According to r2SCAN, CdPb₃Te₄ (#166) has a lattice constant a of 4.540 angstrom, a unit-cell parameter c of 44.45 angstrom, a crystallographic density Dx of 7.814 g/cc, an average nearest-neighbour interatomic distance of 3.187 angstrom and a minimum nearest-neighbour distance of 3.090 angstrom.